First-principles data

With rev-vdW-DF2 with HSE06 band edges, we obtain for interstitial Ag in As2Se3 in C2/m (with the pure elements as reservoirs) (remark: a lower state may be missing; not checked against measurements) a formation energy (E_F = E_g/2) of 0.45 eV and a stable charge state q at midgap E_F of 1 e. With r²SCAN, we obtain for diffusion of the pair of substitutional Cu and a vacancy on Ti sites along the Σ5 (210)[001] symmetric tilt grain boundary in rock-salt TiN (remark: not checked against measurements; may depend on the cell's width) a migration barrier along [1-20] of 3.26 eV, a lowest activation energy for migration along the boundary minus that in the bulk of -0.08 eV and a migration barrier in the easiest direction minus the bulk's, plus the segregation energy of -1.27 eV. Calculations on one antimony atom incorporated on the titanium sublattice of TiSi at 0.8 Å below the Si/Ti-terminated (210) face (lattice constants b < c < a, Sb shifts off the site in the relaxed structure) with rev-vdW-DF2 (remark: this method missed its lab check on pure metals) yield a substitution energy of Sb for Ti (Sb referenced to gas-phase SbH3 minus 3/2 H2, Ti to solid Ti) of 0.74 eV and a ΔE_seg (this site minus the equivalent site at 5.1 Å depth) of -2.73 eV. With r²SCAN+rVV10, we obtain for the reaction H2O → OH* + H* (dissociative adsorption) on bare anatase TiO2(101) (1.16 nm² cell) a length of the newly formed H–O bond in the product of 0.97 Å and a length of the newly formed O–Ti bond in the product of 1.84 Å. With r²SCAN+rVV10, we obtain for (001)-oriented polar orthorhombic Hf0.5Zr0.5O2 (space group Pca2_1) between short-circuited (110)-oriented molybdenum electrodes (8 cation planes thick, ordered alloy, bcc Mo strained to fit the film, abrupt single-domain model, polarization relative to cubic fluorite, Al replacing the metal in the top electrode's first plane, P pointing away from the top interface) (remark: not checked against measurements; an electrode reconstructed) an electric field in the film perpendicular to the interfaces (positive in the polarisation direction) of 1.1 MV/cm. Calculations on the band of the C-H stretch of CH3 bonded to N (the higher in wavenumber of 2 such; 2 modes per cell) at the reacting site before the step NMe2* + H* → HNMe2 (earlier: HNMe2 dissociates at a bond to H) on Rh(111) with no preadsorbed species (1.0 nm² surface cell) with PBEsol (remark: not checked against measurements) yield an out-of-plane IR intensity per cell of 30 km/mol. With HSE06 ΔSCF, we obtain for a Zr atom (bonded to 6 O at 1.96 to 2.52 Å; 1.8 Å from the defect's centre; 2.3 Å into the amorphous Hf0.5Zr0.5O2 from the interface) at an O vacancy (charge +2; 2.7 Å into the amorphous Hf0.5Zr0.5O2 from the interface) in a stack of a-Hf0.5Zr0.5O2/a-SiO2 stack (remark: atoms' shifts narrowly missed their lab check; one small model of the interface; includes a wider rearrangement of the stack; atoms move off their sites) a ΔE_B(Zr 3d) relative to the same atom in the defect-free system of 0.33 eV. With HSE06 on r²SCAN geometries, we obtain for an O atom (bonded to 2 In and 1 Zn; 2.88 Å from the defect) at an O vacancy holding one H (charge +1; as H on metal; the missing O was bonded to 3 In and 1 Zn; nearest metals In at 1.9 Å, In at 2.3 Å, In at 2.3 Å, Zn at 2.7 Å and In at 3.3 Å) in amorphous oxide of In and Zn in the atomic ratio 2:1 (remark: such values missed their lab check; a learned potential made the glass) a NQCC C_Q for ¹⁷O of 4.21 MHz. Calculations on an ordered monolayer of the carboxylic acid C12H24O3 (R-COOH → RCOO* + H*, R = 11-hydroxyundecyl, H* on a surface anion) on bare (10-10) surface of GaN with r²SCAN+rVV10 on rev-vdW-DF2 geometries (remark: not checked against measurements; a small difference, which magnifies errors) yield an incremental reaction energy per added molecule (2.43 → 3.04 nm⁻², negative if exothermic) of -4.6 eV and an incremental reaction energy per added molecule (3.04 → 4.06 nm⁻², negative if exothermic) of -3.3 eV. Calculations on osmium replacing germanium in rutile GeO2 in P42/mnm, tetragonal (μ_tot(q = 0) = 2 μB, μ_tot(q = -1) = 1 μB) with HISS yield a mass-weighted atomic displacement between the relaxed 0 and -1 charge states of 0.81 amu^½ Å and a largest shift in atomic position between the relaxed 0 and -1 charge states of 0.05 Å. Calculations on Mo on Sn's site in rutile SnO2 in P42/mnm (charge 0, spin 1, about C2h symmetry, nucleus: Sn with 6 O at 2.06 to 2.07 Å, 3.72 Å from the atom with the most spin, mean of 2 alike) with DD-PBE0 on HSE06 geometries yield a spin-up minus spin-down electron count in the atom's Voronoi cell of 0.004 electrons. With PBEsol, we obtain for the band of the O-H stretch of hydrogen-bonded OH bonded to Hf (one mode per cell) at the reacting site before the step O-Hf(C5H5)(NMe2)(OH)* + H2O → O-Hf(C5H5)(OH)2* + HNMe2 (earlier: HfCp(NMe2)3 binds at O-H and loses NMe2 as HNMe2, then H2O replaces the grafted group's NMe2 with OH, releasing HNMe2) on α-cristobalite SiO2(101) with 4.9 single silanols per nm² (1.6 nm² cell) (remark: such values missed their lab check in r2SCAN+rVV10) a band position (harmonic approximation) of 3440 cm-1. With harmonic transition-state theory on optB88-vdW//rev-vdW-DF2, we obtain for the reaction SiFI2* → SiFI* + I* on Si-terminated ZrSi2(021) (axes c < a < b) (remark: the same calculation in rev-vdW-DF2 missed its lab check on barriers) a log10(k_f/s⁻¹) at 200 °C of 10.1, a log10(k_f/s⁻¹) at 300 °C of 10.6, a log10(k_f/s⁻¹) at 400 °C of 10.9 and a lg(k_rev/s⁻¹) at 300 °C, site-normalised, unit coverages of 3.0. Calculations on Ti on Al's site in zinc-blende AlAs in F-43m (net spin 0 μB at charge +1 and 1 μB at charge 0) with HSE06 (remark: such energies were too low in their lab check) yield a vertical optical emission energy, conduction band to defect, charge +1 before capture of 1.25 eV, a vertical photoionization energy for electron emission from charge state 0 of 1.62 eV, a photon energy of vertical emission on hole capture at charge 0, if radiative of 0.47 eV and an E_abs for hole photoemission to the valence band from q = +1 (vertical) of 0.83 eV. Calculations on interstitial H near the interface of amorphous HfO2 on amorphous Al2O3 (1.9 Å into the amorphous Al2O3 from interface 1, bonded to 1 O at charge +1, bonded to 2 Al at charge -1) with HSE06 (remark: one site in one model; one charge is only metastable; the H stays a proton, with its electrons on the stack's own atoms; this method missed its lab check; includes rebonding) yield a vertical transition level relative to the a-HfO2 valence band maximum, q = 0 → +1 of 2.21 eV, an E_relax after vertical transition (0 → +1) of 3.25 eV and a ΔQ between the relaxed geometries of charge states +1 and 0 of 12.8 amu^½ Å. Calculations on interstitial H near the interface of Si3N4 on the polar faces of GaN (3.7 Å into the GaN from interface 1, the Ga face, (0001), of GaN against Si3N4, bonded to 1 N at charge +1, bonded to 2 Ga at charge -1) with TASK (remark: one site in one model; shallow levels aren't counted; its depth differs with its charge) yield an energetically favoured charge state with E_F at the top of the GaN valence band of 1 e and a most stable defect charge when the Fermi energy is at the bottom of the GaN conduction band of -1 e. Calculations on a substrate-free layer, 1.12 nm thick, parallel to the (101) plane of CuAl2 in I4/mcm, tetragonal (18 atomic layers thick, terminated on each side by Al 0.34 Å above the next Cu plane before relaxation, ordered top-side F adsorption at 4.3×10¹⁴ atoms/cm², [010] transport at 300 K) with RPBE on rescaled r²SCAN geometries (remark: not checked against measurements; for the clean film: partly reconstructed from the ideal cut) yield a G_bal/G_bal,clean along the same crystal direction of 0.813. Calculations on a Zn atom (bonded to 4 O; 3.09 Å from the defect) at interstitial H (charge +1; as a hydroxyl; nearest metals Zn at 2.2 Å, Zn at 2.3 Å, Zn at 2.5 Å, Zn at 2.8 Å and Zn at 2.9 Å) in amorphous oxide of In and Zn in the atomic ratio 1:5 with LAK on r²SCAN geometries (remark: such values missed their lab check; a learned potential made the glass) yield a ⁶⁷Zn quadrupolar coupling constant C_Q of 23.0 MHz. With r²SCAN + Kubo-Greenwood on PBEsol geometries, we obtain for randomly placed Ga atoms on Si sites in TiSi2 in Fddd (2.9 per 100 lattice sites, or 4% of the Si sites, atoms at rest, averaged over directions) (remark: the extrapolation to zero broadening is over 20% unsure) a ρ_0 of 7.8 μΩ-cm and a residual electrical resistivity normalized by defect concentration of 2.7 μΩ cm per % of sites. Calculations on the second transition state in the aqueous cleavage of the Ge-Ge bond of Ge(OGeH3)(GeH3)2-GeH3 (a cluster model of germanium under its native oxide) by water (3 further explicit waters, in pure water, associative path; at this point: Ge-Ge breaks) with ωB97M-V/SMD//B3LYP-D4 yield a Ge-Ge Wiberg bond order (bond to the leaving group) of 0.19, a partial charge on the central Ge from IAO population analysis of 0.82 e and a q_IAO(leaving Ge) of -0.34 e. Calculations on titanium replacing magnesium paired with boron replacing magnesium in MgO (charge +2, spin 1/2, about C1 symmetry, nucleus: B with 3 O at 1.40 Å and 3 Mg at 2.43 Å, part of the defect, 3.67 Å from the atom with the most spin) with DD-PBE0 on HSE06 geometries yield an isotropic component of the boron-11 hyperfine interaction of 0.02 MHz, a b(¹¹B) (A∥ = a + 2b) of 0.50 MHz, a ¹¹B quadrupolar coupling constant C_Q of 3.61 MHz and a spin-up minus spin-down electron count in the atom's Voronoi cell of 0.000 electrons. With r²SCAN+rVV10, we obtain for the C2H6/monoclinic HfO2(001) adsorption system, bare surface (molecular adsorption, coverage 0.95 nm⁻²) (remark: the surface is metastable, as it has a lower form) a Bader net charge on the adsorbed molecule or its fragments of 0.02 e and a ΔE_vac on adsorption of -0.46 eV. Calculations on nitrogen in an interstitial position in sapphire (Al2O3) (direction-averaged, q = +3, n_def = 1e20 cm⁻³, carrier-phonon scattering not included) with HSE06 (partly with r²SCAN force constants) + T-matrix and Boltzmann transport (remark: the same calculation in r2SCAN missed its lab check on dopants that give free carriers; the defect's scattering is probably a little low) yield a relative lowering of the 300 K lattice thermal conductivity of 28 % and an excess thermal resistivity at 300 K of 11 m K/kW. With PBEsol ΔSCF on r²SCAN geometries, we obtain for strontium replacing zirconium paired with fluorine replacing oxygen in monoclinic ZrO2 in P21/c, monoclinic (charge -1, on the O site with 3 Zr at 2.05 to 2.16 Å, atom: Sr with 6 O at 2.28 to 2.45 Å and 1 F at 2.31 Å, part of the defect) (remark: such values missed their lab check, which had only other elements) a Sr 3d core-level shift with respect to Sr_Zr in the -2 charge state of 0.44 eV.